Computed values

PBEsol predicts that an Ag-for-Mn substitution (5-fold site) in tetragonal Mn3 N2 (I4/mmm, #139) (1 of 24 replaced) has a density of states within about 0.4 eV of the Fermi level of 0.626 states/eV per atom, a spin polarisation near the Fermi level of 9.58 %, a net spin moment of the cell of 1.814 μB and a largest spin moment on one atom of 2.690 μB.
HSE06 gives rhombohedral Co1 F6 Ir1 (R-3, #148) a density of states within about 0.4 eV of the Fermi level of 0.005 states/eV per atom and a largest spin moment on one atom of 2.726 μB.
rMS-RPBEl predicts that a Co-for-Si substitution in B20 NiSi (1 of 16 replaced) has a density of states within about 0.4 eV of the Fermi level of 0.342 states/eV per atom.
mBEEF predicts that orthorhombic Cu1 Hf6 Zn5 (Immm, #71) has a density of states within about 0.4 eV of the Fermi level of 0.664 states/eV per atom.
HSE03 gives an In-for-Sn substitution in monoclinic La3 O3 Sn1 (C2/m, #12) (1 of 4 replaced) (remark: doubtful: the average over energy may be far from the value at the Fermi level itself, and can even change the other way) a density of states within about 0.4 eV of the Fermi level of 0.150 states/eV per atom.
HSE06 predicts that a Ge-for-Si substitution (site 2 of 3) in tetragonal Ir3 Ru1 Si4 Y2 (P-4m2, #115) (1 of 16 replaced) has a density of states within about 0.4 eV of the Fermi level of 0.375 states/eV per atom.
HSE06 gives a neutral O monovacancy (6-fold site) in tetragonal O6 Ru1 Sr2 Zn1 (I4/m, #87) (40-atom supercell) a density of states within about 0.4 eV of the Fermi level of 0.178 states/eV per atom, a spin polarisation near the Fermi level of 91.50 %, a net spin moment of the cell of 10 μB and a largest spin moment on one atom of 1.768 μB.
LDA predicts that tetragonal Pt2 Ru3 (I4/mmm, #139) has a density of states within about 0.4 eV of the Fermi level of 1.102 states/eV per atom.
r2SCAN+SOC predicts that a neutral Ge vacancy in Nb5Ge (Cmmm) (24-atom cell) has a density of states within about 0.4 eV of the Fermi level of 0.844 states/eV per atom.
r2SCAN+rVV10+SOC gives triclinic Mo2 Nb1 S10 Ta2 (P1, #1) a density of states within about 0.4 eV of the Fermi level of 0.380 states/eV per atom.
r2SCAN predicts that rhombohedral C1 Ga1 Ti2 (R3m, #160) has a density of states within about 0.4 eV of the Fermi level of 0.373 states/eV per atom.
HSE06 gives a C-for-N substitution (site 2 of 8) in trigonal ordered Hf₀.₃₇₅Zr₀.₅Ti₀.₁₂₅N (P3m1, #156) (12.5% C-doped) a density of states within about 0.4 eV of the Fermi level of 0.184 states/eV per atom.
r2SCAN predicts that a Zn-for-Fe substitution in tetragonal Al2 Fe1 Mn1 (P4/mmm, #123) (1 of 8 replaced) (remark: doubtful) has a density of states within about 0.4 eV of the Fermi level of 0.504 states/eV per atom, a spin polarisation near the Fermi level of -38.30 %, a net spin moment of the cell of 27.54 μB and a largest spin moment on one atom of 3.566 μB.
optPBE-vdW predicts that a Ta-for-Zr substitution (next to 6 P) in rhombohedral P3 S1 Zr4 (R-3m, #166) (1 of 16 replaced) (remark: doubtful: the cells may differ in a second way, such as a distortion that only some of them made, so their differences needn't come from the stated change) has a density of states within about 0.4 eV of the Fermi level of 0.457 states/eV per atom.
HSE06 gives a neutral Ni monovacancy in monoclinic Ni1 Pt1 Sb4 (P2/m, #10) (24-atom supercell) a density of states within about 0.4 eV of the Fermi level of 0.344 states/eV per atom.
r2SCAN+D3(BJ) gives a S-for-Te substitution (site 5 of 7) in monoclinic ordered Hf₀.₂₅Zr₀.₇₅Se₀.₂₅Te₁.₇₅ (Pm, #6) (1 of 14 replaced) a density of states within about 0.4 eV of the Fermi level of 0.196 states/eV per atom.
LDA predicts that a Ge-for-Ag substitution in L12 Ag₃In (1 of 24 replaced) has a density of states within about 0.4 eV of the Fermi level of 0.310 states/eV per atom.
BEEF-vdW gives orthorhombic Ga3 Ge1 Sr4 (Pmm2, #25) a density of states within about 0.4 eV of the Fermi level of 0.677 states/eV per atom.
r2SCAN+rVV10 predicts that trigonal Mo6 Ta2 Ti1 (P-31m, #162) has a density of states within about 0.4 eV of the Fermi level of 0.659 states/eV per atom.
PBEsol gives an Ir-for-Ti substitution in tetragonal Ag1 Ti2 (I4/mmm, #139) (1 of 18 replaced) a density of states within about 0.4 eV of the Fermi level of 0.874 states/eV per atom.
AM05 gives a neutral Pd monovacancy (site 3 of 7) in orthorhombic Ag3 Pd13 (Amm2, #38) (32-atom supercell) a density of states within about 0.4 eV of the Fermi level of 1.437 states/eV per atom.
r2SCAN gives a Ni-for-Pd substitution (site 1 of 3) in rhombohedral Cu1 Pd3 Se6 (R3, #146) (1 of 12 replaced) a density of states within about 0.4 eV of the Fermi level of 0.427 states/eV per atom.
PBEsol gives a neutral W monovacancy in cubic K3 S4 W1 (I-43m, #217) (32-atom supercell) (remark: doubtful: the average over energy may be far from the value at the Fermi level itself, and can even change the other way) a density of states within about 0.4 eV of the Fermi level of 0.439 states/eV per atom.
r2SCAN+SOC predicts that a neutral Sn-on-Ag antisite in Au2AgIn2Sn (P-4m2) (24-atom cell) (remark: doubtful) has a density of states within about 0.4 eV of the Fermi level of 0.311 states/eV per atom.
optPBE-vdW gives neutral Sn on the Pd site (site 2 of 3) in tetragonal As1 Pd4 Sn3 Sr2 (P-4m2, #115) (30-atom supercell) a density of states within about 0.4 eV of the Fermi level of 0.468 states/eV per atom.
r2SCAN predicts that MgIn2Ga2 (P4/mbm) has a density of states within about 0.4 eV of the Fermi level of 0.417 states/eV per atom.
HSE06 predicts that an In-for-Mg substitution in orthorhombic Mg2 Rh1 Sr1 (Cmcm, #63) (1 of 16 replaced) has a density of states within about 0.4 eV of the Fermi level of 0.425 states/eV per atom.
HSE06 predicts that Si4CSn3 (Pmm2) has a density of states within about 0.4 eV of the Fermi level of 0.094 states/eV per atom.
r2SCAN+SOC predicts that rhombohedral C2 Nb2 Ta1 (R-3m, #166) has a density of states within about 0.4 eV of the Fermi level of 0.377 states/eV per atom.
MS-B86bl gives Mg2LaAg (F-43m) a density of states within about 0.4 eV of the Fermi level of 0.592 states/eV per atom.
HSE06 gives a neutral C vacancy (site 1 of 2) in Ge6C (R3m) (42-atom cell) a density of states within about 0.4 eV of the Fermi level of 0.113 states/eV per atom.
MVS predicts that a Pt-for-Pd substitution (site 1 of 3) in orthorhombic As3 In1 Pd4 Sr2 (C222, #21) (1 of 12 replaced) has a density of states within about 0.4 eV of the Fermi level of 0.511 states/eV per atom.